Calculated properties

When Ga3BP4 in R3m (+1% uniaxial strain along [0001]) is calculated with rVV10, the energy relative to the unstrained structure is 1.058 meV atom⁻¹ and the uniaxial stress σ (positive in tension) is 1.851 GPa.
We ran r2SCAN meta-GGA on rhombohedral ZnCuBa2 in R3m (1.5 GPa) and found that its relative change in volume ΔV/V0 is -8.450 %.
When tetragonal ordered Cd0.25Zn0.75Te in P-4m2 ((001) in-plane biaxial strain of -1.6%) is calculated with r2SCAN meta-GGA, the strain along the (001) plane normal is 1.797 %.
When orthorhombic ZnBa2Si in Amm2 is calculated with DFT (PBEsol), the bulk modulus B0 is 24 GPa.
We ran HSE06 hybrid DFT on rhombohedral ordered Sn1.5Ge0.5CPb in R3m and found that its E_f is 0.76 eV per atom.
We ran evGW0@r²SCAN on hexagonal SnBaTeO6 in P-6c2 (lattice parameters set to BaGeTeO6 values) and found that its calculated energy gap is 6.23 eV.
We ran r²SCAN+SOC on hexagonal Sn3Cu2Sc in P6/mmm and found that its DOS within ~0.2 eV of EF is 0.612 states/eV per atom.
We ran r2SCAN meta-GGA on Sc4MoAl3 in I4/mmm and found that its E_f is -0.40 eV per atom.
When hexagonal AlTlO2 in P6_3/mmc is calculated with MS0, the DOS within ~0.2 eV of EF is 0.089 states/eV per atom.
We ran MACE-MPA-0 (machine-learned potential) on tetragonal Sn8AgCuPd2 in I4/mmm and found that its shear modulus (VRH average) is 17.56 GPa, its polycrystalline Young's modulus (Hill) is 48.42 GPa, its highest Γ-point phonon frequency of the simulation cell is 134.4 cm⁻¹, its mixing enthalpy with respect to P4/mmm PdAgSn4 and P4/mmm PdCuSn4 is 0.447 meV atom⁻¹, its polycrystalline Poisson's ratio ν (Hill average) is 0.379 and its longitudinal sound velocity vl (polycrystalline) is 3.443 km s⁻¹.
When monoclinic AlIn2P2N in Cm is calculated with PET-OMat-S (machine-learned potential), the cell volume per atom is 20.5 Å³/atom.
When orthorhombic PtTa in Pmma is calculated with r2SCAN meta-GGA, the DOS within ~0.4 eV of EF is 0.721 states/eV per atom and the highest Γ-point phonon frequency of the simulation cell is 193.2 cm⁻¹.
We ran DFT (PBEsol) on orthorhombic AgKCsSb in Ama2 and found that its average ε∞ is 7.327 and its directionally averaged long-wavelength refractive index is 2.707.
When Zr2AlN in R-3m is calculated with r²SCAN+rVV10, the cell volume per atom is 16.3 Å³/atom.
When tetragonal ordered Sr0.5Ca1.5HgGe in P-4m2 is calculated with r2SCAN meta-GGA, the E_f is -0.66 eV per atom.
We ran MACE-MPA-0 (machine-learned potential) on MoMnIrGe in Imm2 and found that its cell volume per atom is 14.2 Å³/atom.